r2SCAN predicts that the (121) surface of Y2GaGe2 in Immm has a surface formation energy of 1.0 J/m2.

r2SCAN predicts that the point defect Clᵢ in Ge₄Pt₃ in R3̄m (remark: with the framework broken) has a Cl binding energy (one added atom) of -1.33 eV.

r2SCAN gives V15AgC8 in Cm a volumetric mass density of 6.10 g/cm3, an energy relative to competing phases of 152 meV/atom, a cohesive energy of 5.98 eV/atom and a density of states at the Fermi level of 0.43 per eV per atom.

r2SCAN gives MgMo₃S₄ in P1̄ a volumetric mass density of 5.15 g/cm3, an energy relative to competing phases of -16 meV/atom and a cohesive energy of 4.79 eV/atom.

HSE06 predicts that Nb₃₆O₉₆SnSr₅ in C2 has a computed electronic band gap Eg with SOC included of 2.74 eV.

r2SCAN gives a (011̄2)-oriented surface of AuBi₁₅Lu₁₆O₄₈ in R3 (remark: perhaps lowered by a distortion) a surface formation energy of 0.7 J/m2.

r2SCAN predicts that Al₂CoFe in P4/mmm has a heat of formation of -0.3 eV/atom.

r2SCAN+rVV10 predicts that a (111̄)-oriented surface of In₂S₅ in C2/m (remark: perhaps lowered by a distortion) has a surface formation energy of 0.2 J/m2.